First-principles data

At the r2SCAN+rVV10 shifted to the HSE06 gap level, CsAgYBr5 (C2/c) shows a refractive index at long wavelengths of 1.82, an electronic permittivity of 3.31, a refractive index at 589 nm of 1.86, a birefringence at long wavelengths of 0.032, a birefringence at 589 nm of 0.037 and a Abbe number of 26.
According to r2SCAN shifted to the HSE06 gap, hexagonal Na<sub>6</sub>MgO<sub>4</sub> (#186) has a refractive index at long wavelengths of 1.62, an electronic permittivity of 2.62, a refractive index at 589 nm of 1.66, a birefringence at long wavelengths of 0.015, a birefringence at 589 nm of 0.017 and a Abbe number of 21.
According to r2SCAN+rVV10 shifted to the HSE06 gap, rhombohedral CsK<sub>2</sub>InBr<sub>6</sub> (#146) has a refractive index at long wavelengths of 1.70, an electronic permittivity of 2.90, a refractive index at 589 nm of 1.74, a birefringence at long wavelengths of 0.004, a birefringence at 589 nm of 0.004 and a Abbe number of 27.
At the r2SCAN shifted to the HSE06 gap level, Mg2GeS4 (I-42m) shows a refractive index at long wavelengths of 2.06, an electronic permittivity of 4.26, a refractive index at 589 nm of 2.13, a birefringence at long wavelengths of 0.043, a birefringence at 589 nm of 0.045 and a Abbe number of 22.
At the r2SCAN shifted to the HSE06 gap level, SrS2O7 (P-1) shows a refractive index at long wavelengths of 1.46, an electronic permittivity of 2.14, a refractive index at 589 nm of 1.47, a birefringence at long wavelengths of 0.013, a birefringence at 589 nm of 0.013 and a Abbe number of 75.
At the r2SCAN shifted to the HSE06 gap level, monoclinic BaLa<sub>2</sub>F<sub>8</sub> (#12) shows a refractive index at long wavelengths of 1.57, an electronic permittivity of 2.47, a refractive index at 589 nm of 1.58, a birefringence at long wavelengths of 0.020, a birefringence at 589 nm of 0.020 and a Abbe number of 100.
At the r2SCAN shifted to the HSE06 gap level, trigonal AgMgAlCl<sub>6</sub> (#163) shows a refractive index at long wavelengths of 1.79, an electronic permittivity of 3.22, a refractive index at 589 nm of 1.82, a birefringence at long wavelengths of 0.003, a birefringence at 589 nm of 0.002 and a Abbe number of 44.
According to r2SCAN shifted to the HSE06 gap, monoclinic K<sub>2</sub>SbF<sub>5</sub> (#14) has a refractive index at long wavelengths of 1.54, an electronic permittivity of 2.38, a refractive index at 589 nm of 1.56, a birefringence at long wavelengths of 0.060, a birefringence at 589 nm of 0.067 and a Abbe number of 42.
According to r2SCAN shifted to the HSE06 gap, tetragonal K<sub>2</sub>MgZnF<sub>6</sub> (#123) has a refractive index at long wavelengths of 1.44, an electronic permittivity of 2.06, a refractive index at 589 nm of 1.44, a birefringence at long wavelengths of 0.004, a birefringence at 589 nm of 0.004 and a Abbe number of 120.
At the r2SCAN+rVV10 shifted to the HSE06 gap level, orthorhombic Rb<sub>2</sub>KH<sub>3</sub> (#71) shows a refractive index at long wavelengths of 1.61, an electronic permittivity of 2.58, a refractive index at 589 nm of 1.66, a birefringence at long wavelengths of 0.001, a birefringence at 589 nm of 0.001 and a Abbe number of 17.
According to r2SCAN+rVV10 shifted to the HSE06 gap, triclinic SnSb<sub>2</sub>Se<sub>5</sub> (#1) has a refractive index at long wavelengths of 2.71, an electronic permittivity of 7.34, a refractive index at 589 nm of 3.09, a birefringence at long wavelengths of 0.335, a birefringence at 589 nm of 0.437 and an onset of direct absorption at 1 per μm of 2.28 eV.
At the r2SCAN+rVV10 shifted to the HSE06 gap level, monoclinic Cs<sub>2</sub>Ag<sub>2</sub>NpSe<sub>4</sub> (#12) shows a refractive index at long wavelengths of 2.47, an electronic permittivity of 6.12, a refractive index at 589 nm of 2.79, a birefringence at long wavelengths of 0.279, a birefringence at 589 nm of 0.533 and an onset of direct absorption at 1 per μm of 1.71 eV.
According to r2SCAN shifted to the HSE06 gap, Na3PaSn2S6 (C2/m) has a refractive index at long wavelengths of 2.58, an electronic permittivity of 6.66, a refractive index at 589 nm of 2.84, a birefringence at long wavelengths of 0.341, a birefringence at 589 nm of 0.492 and an onset of direct absorption at 1 per μm of 2.44 eV.
At the r2SCAN+rVV10 shifted to the HSE06 gap level, InNbOCl4 (C2) shows a refractive index at long wavelengths of 2.29, an electronic permittivity of 5.26, a refractive index at 589 nm of 2.89, a birefringence at long wavelengths of 0.337, a birefringence at 589 nm of 1.283 and an onset of direct absorption at 1 per μm of 2.14 eV.
At the r2SCAN shifted to the HSE06 gap level, triclinic CuGa<sub>2</sub>GeO<sub>6</sub> (#1) shows a refractive index at long wavelengths of 1.92, an electronic permittivity of 3.67, a refractive index at 589 nm of 1.95, a birefringence at long wavelengths of 0.085, a birefringence at 589 nm of 0.095 and a Abbe number of 40.
According to r2SCAN+rVV10 shifted to the HSE06 gap, triclinic AgBi<sub>2</sub>F<sub>12</sub> (#2) has a refractive index at long wavelengths of 1.69, an electronic permittivity of 2.86, a refractive index at 589 nm of 1.74, a birefringence at long wavelengths of 0.080, a birefringence at 589 nm of 0.106 and a Abbe number of 14.